{"compound": "PtZn₃(100) surface", "space_group": "I4/mmm, no. 139", "system": "7.5 Å film", "method": "r2SCAN+SOC", "remark": "doubtful", "density of states within about 0.2 eV of the Fermi level [states/eV per atom]": 0.246}
{"compound": "La2YRhPd2Sn3", "space_group": "Amm2", "system": "(010) surface, 19.6 Å film", "method": "HISS", "density of states within about 0.2 eV of the Fermi level [states/eV per atom]": 0.316}
{"compound": "LiYCu₂P₂(101̄0) surface", "space_group": "P3̄m1, no. 164", "system": "6.8 Å film", "method": "DFT-PBEsol", "density of states within about 0.2 eV of the Fermi level [states/eV per atom]": 0.237}
{"compound": "Nb₅Au(100) surface", "space_group": "Cmmm, no. 65", "system": "4.6 Å film", "method": "vdW-DF3-opt1", "density of states within about 0.2 eV of the Fermi level [states/eV per atom]": 1.176}
{"compound": "Au2Al", "space_group": "Cmc21", "method": "DFT-PBEsol", "density of states within about 0.2 eV of the Fermi level [states/eV per atom]": 0.273}
{"compound": "La₂PdGa₁₀(101) surface", "space_group": "I4/mmm, no. 139", "system": "12.9 Å film", "method": "DFT-PBEsol", "density of states within about 0.2 eV of the Fermi level [states/eV per atom]": 0.337}
{"compound": "NiAu", "space_group": "P4/nmm, no. 129", "method": "r2SCAN+rVV10", "density of states within about 0.2 eV of the Fermi level [states/eV per atom]": 0.724, "mean Fermi velocity [10⁵ m/s]": 3.803, "spin polarisation near the Fermi level [%]": -56.11, "largest spin moment on one atom [μB]": 0.730, "orbital moment of the most magnetic element [μB]": 0.065}
{"compound": "LaRuCoB2", "space_group": "I-4m2", "system": "(100) surface, 7.5 Å film", "method": "r2SCAN+rVV10", "density of states within about 0.2 eV of the Fermi level [states/eV per atom]": 0.488}
{"compound": "PdNb₂S₄Se₂", "space_group": "C2/m, no. 12", "system": "freestanding sheet, 2 layers", "method": "DFT (LDA)", "density of states within about 0.2 eV of the Fermi level [states/eV per atom]": 0.180}
{"compound": "Ag(311) surface", "system": "4.9 Å film", "method": "DFT (LDA)", "density of states within about 0.2 eV of the Fermi level [states/eV per atom]": 0.308}
{"compound": "SrAg₂GaS₄(100) surface", "space_group": "I4̄2m, no. 121", "system": "16.8 Å film", "method": "r2SCAN+D3(BJ)", "remark": "doubtful: the cells may differ in a second way, such as a distortion that only some of them made, so their differences needn't come from the stated change", "density of states within about 0.2 eV of the Fermi level [states/eV per atom]": 0.374}
{"compound": "Ti₂TaGe₆(001) surface", "space_group": "C222, no. 21", "system": "20.2 Å film", "method": "r2SCAN+SOC", "density of states within about 0.2 eV of the Fermi level [states/eV per atom]": 0.497}
{"compound": "GeO₂", "system": "film, in (001) orientation,, about 10 Å thick, with Te for the outermost O", "method": "SOGGA", "density of states within about 0.2 eV of the Fermi level [states/eV per atom]": 0.117}
{"compound": "Pd6InBi2", "system": "(10-10) film, about 13 Å thick (on the ordered crystal's own axes), with Zn for the outermost Pd", "method": "hybrid DFT (HSE06)", "density of states within about 0.2 eV of the Fermi level [states/eV per atom]": 0.286}
{"compound": "PtPd₅Cu₆(010) surface", "space_group": "Cmmm, no. 65", "system": "18.9 Å film", "method": "DFT-PBEsol", "remark": "doubtful", "density of states within about 0.2 eV of the Fermi level [states/eV per atom]": 1.112}
{"compound": "MgCuS2", "space_group": "P3m1", "system": "(11-20) surface, 5.7 Å film", "method": "DFT (r2SCAN)", "density of states within about 0.2 eV of the Fermi level [states/eV per atom]": 0.830}